Simulation summary

r2SCAN with HSE06 band edges run on CuOSbSe2Sr (P2_1/m, #11), Li substitutional on Sr finished: transition level above valence band (0/-1) = 0.06 eV, transition level below conduction band (0/-1) = 1.81 eV
HSE06 run on α-Ge, complex of a substitutional S dopant and a substitutional C dopant finished: net spin moment (charge +1) = 1 μB, net spin moment (charge 0) = 0 μB
r2SCAN run on OZr4 (R-3, #148), (01-12)-oriented surface, terminated by 2 Zr, with 2 Zr and 2 O beneath and, on the other side, terminated by 2 Zr, with O beneath finished: mean surface energy = 1.98 J/m², mean tensile surface stress averaged over directions = 1.7 N/m
r2SCAN run on Pd13Te3 (Fd-3m, #227) finished: nearest neighbours (Pd–Te) = 2.54 Å
r2SCAN run on MgO3Sn2 (Pnma, #62), (100)-oriented surface, O-terminated, with O and Sn beneath finished: outer atoms move out from slab middle (O) = -0.26 Å
DD-RSH-CAM run on cubic O3Y2 (Ia-3, #206), F substitutional on O (remark: further charges may be stable) finished: transition level above valence band (+1/0) = 6.09 eV, transition level below conduction band (+1/0) = 0.96 eV, transition level above valence band (0/-1) = 6.70 eV, transition level below conduction band (0/-1) = 0.35 eV
DD-RSH-CAM run on double perovskite Ba2NbO6Tm, K substitutional on Ba (remark: further charges may be stable; 4f levels left out) finished: transition level above valence band (+1/-1) = 1.29 eV, transition level below conduction band (+1/-1) = 4.33 eV
HSE06 run on Ba2BN2F (Pnma), Si on B's site finished: transition level above valence band (+1/0) = 1.21 eV, transition level below conduction band (+1/0) = 2.48 eV, transition level above valence band (0/-1) = 1.93 eV, transition level below conduction band (0/-1) = 1.76 eV, transition level above valence band (-1/-2) = 3.60 eV, transition level below conduction band (-1/-2) = 0.10 eV
r2SCAN run on Ca3O7Si2 (P2_1/c, #14) finished: formation energy = -3.30 eV/atom; vs experiment: formation enthalpy = -946.7 kcal/mol (rankinite, 298 K)
r2SCAN+rVV10 with HSE06 band edges run on AgAlMg2Te4 (I-42m, #121), vanadium substitutional on Mg (remark: further charges may be stable) finished: emission width at 300 K (electron capture at charge +1) = 0.29 eV
r2SCAN with HSE06 band edges run on O4Y2 (C2/m, #12), N substitutional on O, 4i site at (0.41, 0, 0.56) finished: emission width at 300 K (electron capture at charge 0) = 0.76 eV
r2SCAN run on Nb2CS MAX phase (P63/mmc), (0001) surface, ending in half a plane of S over Nb finished: surface energy = 1.01 J/m2
r2SCAN run on B10RhY2 (Pbam, #55), (010)-oriented surface, B-terminated, with Rh beneath and, on the other side, terminated by 2 B, with Y beneath finished: mean surface energy = 2.38 J/m², mean tensile surface stress averaged over directions = 1.2 N/m
HSE06 run on 6H-perovskite Ba3MgO9Sb2, (0001)-oriented surface, terminated by a half-occupied layer of Mg, with BaO3 beneath, from the bulk band edges finished: electron affinity = 0.78 eV
r2SCAN+rVV10 with HSE06 band edges run on AsGa4Sb3 (P-43m, #215), Mg substitutional on Ga, Δμ at the growth limit of lowest defect ΔH_f finished: formation energy with Fermi level in mid gap = 0.67 eV
r2SCAN run on Cs2N12Zn (Pca2_1, #29), (100)-oriented surface, Cs-terminated, with 3 N beneath finished: surface energy = 0.19 J/m2